Simulation summary

O_i near the a-Al2O3/a-SiO2 interface, 0.5 Å deep in a-Al2O3 from interface 2, 1 O + 1 Si bonded in charge state +1, 1 Al + 1 Si bonded in charge state -2 by HISS (remark: one site in one model; shallow levels aren't counted; the defect moves or rebonds away from this site) => stable charge with the Fermi level at the VBM of amorphous Al2O3 1 e, stable charge with the Fermi level at the CBM of amorphous Al2O3 -2 e